DFT results

Within rev-vdW-DF2, the (100) La₈Al₂Ge surface (C2/m, no. 12) (8.8 Å film) (remark: doubtful: it includes the strain energy of another functional's geometry) is found to have a surface energy of 1.09 J/m2.
the (111) Sc₆In₂O surface (Fm3̄m, no. 225) (20.5 Å film) was studied in SevenNet-l3i5 (machine-learned potential), where its surface energy equals 0.90 J/m2.
the (101̄1) FeCo₄ surface (P3̄m1, no. 164) (8.5 Å film) was studied in BEEF-vdW (remark: doubtful: it includes the strain energy of another functional's geometry), where its surface energy equals 2.34 J/m2.
The (100) surface of TaMo (C2/m) (15.9 Å film) was studied in DFT-HSE06 (remark: doubtful: it includes the strain energy of another functional's geometry), where its surface energy equals 3.19 J/m2.
the (101) D1a WNi₄ surface (6.0 Å film) was studied in r2SCAN+rVV10, where its surface energy equals 3.53 J/m2.
the (110) antifluorite magnesium germanide surface (Fm3̄m, no. 225) (6.7 Å film) was studied in DFT-PBEsol, where its surface energy equals 0.90 J/m2.
Within DFT-HSE06, the (101) surface of Y3ScAg2 (P4/mmm) (17.0 Å film) (remark: doubtful: it includes the strain energy of another functional's geometry) is found to have a surface energy of 1.09 J/m2.
the (110) V₄Cr₅ surface (I4/mmm, no. 139) (18.3 Å film) was studied in DFT-HSE06 (remark: doubtful: it includes the strain energy of another functional's geometry), where its surface energy equals 3.20 J/m2.
the (101̄0) Mg₂RhAl₃ surface (P6₃/mmc, no. 194) (13.6 Å film) was studied in DFT-HSE06 (remark: doubtful: it includes the strain energy of another functional's geometry), where its surface energy equals 0.97 J/m2.
The (010) surface of Sn2BiSbTe5 (Cm) (6.2 Å film) was studied in TM (remark: doubtful: it includes the strain energy of another functional's geometry), where its surface energy equals 0.18 J/m2.
Within DFT-HSE06, the (11-20) surface of Ti2CSb (R-3m) (8.0 Å film) (remark: doubtful: it includes the strain energy of another functional's geometry) is found to have a surface energy of 1.74 J/m2.
Within PET-MAD-S 1.6 (machine-learned potential), the (010) surface of Sc3AsSe2 (C2/m) (5.7 Å film) is found to have a surface energy of 1.34 J/m2.
Within MEAM (force field), the (100) surface of NiCu (Pnma) (3.5 Å film) is found to have a surface energy of 1.57 J/m2.
the (100) Hf₂CuIn surface (I4/mmm, no. 139) (8.8 Å film) was studied in PET-OMat-S (machine-learned potential), where its surface energy equals 1.47 J/m2.
Within DFT-r2SCAN, the (100) layered perovskite distrontium ruthenate surface (9.6 Å film) is found to have a surface energy of 1.26 J/m2.
Within DFT-r2SCAN, the (100) Mg₄LaIr₂ surface (P4₂/mnm, no. 136) (12.6 Å film) is found to have a surface energy of 1.37 J/m2.